crystal	symmetry	method	remark	result
Cr4GaCoS8	F-43m	r2SCAN and PBEsol+U	signs depend on the cell's orientation	piezoelectric stress coefficient e14 -0.20 C/m2
RbVO2(SO4)·3H2O	P2_1	r²SCAN	signs depend on the cell's orientation	piezoelectric stress coefficient e34 -0.08 C/m2; piezoelectric stress coefficient e36 0.14 C/m2
GaMg2CuS4	I-42m	r²SCAN	signs depend on the cell's orientation	piezoelectric stress coefficient e14 -0.27 C/m2; piezoelectric stress coefficient e36 -0.18 C/m2
Al2GaAs3	Cc	r²SCAN	signs depend on the cell's orientation	piezoelectric stress coefficient e31 -0.07 C/m2; piezoelectric stress coefficient e32 -0.07 C/m2; piezoelectric stress coefficient e33 0.14 C/m2; piezoelectric stress coefficient e35 0.00 C/m2
NbSeO5	P1	r2SCAN+rVV10 and r2SCAN	signs depend on the cell's orientation	piezoelectric stress coefficient e21 0.47 C/m2; piezoelectric stress coefficient e22 0.67 C/m2; piezoelectric stress coefficient e23 0.62 C/m2; piezoelectric stress coefficient e24 -0.21 C/m2; piezoelectric stress coefficient e25 0.15 C/m2; piezoelectric stress coefficient e26 0.26 C/m2
Cr4AlCuSe8	F-43m	r2SCAN and HSE06	signs depend on the cell's orientation	piezoelectric stress coefficient e14 -0.01 C/m2
CdBeSi2P4	I-4	r²SCAN	signs depend on the cell's orientation	piezoelectric stress coefficient e14 0.05 C/m2; piezoelectric stress coefficient e15 -0.03 C/m2; piezoelectric stress coefficient e31 0.02 C/m2; piezoelectric stress coefficient e36 0.09 C/m2
CoNiTeO6	P4_2nm	PBEsol+U	signs depend on the cell's orientation	piezoelectric stress coefficient e15 0.14 C/m2; piezoelectric stress coefficient e31 -0.04 C/m2; piezoelectric stress coefficient e33 -0.04 C/m2